DFT results

Formula, System, Theory, Bader charge of the reacting W atom at the transition state [e], Bader charge of the reacting C atom at the transition state [e], Bader charge of the reacting H atom at the transition state [e]
bare W(110), "reaction HfCp(NMe2)3 → C11H22HfN3* + H* (by C-H scission; HfCp(NMe2)3 = (cyclopentadienyl)tris(dimethylamido)hafnium) at a full inhibitor layer of ethanethiol (bound by EtSH → C2H5S* + ½ H2; 6.1 per nm²), less one molecule per cell,, 1.48 nm² cell", r2SCAN+rVV10, 0.21, 0.36, -0.29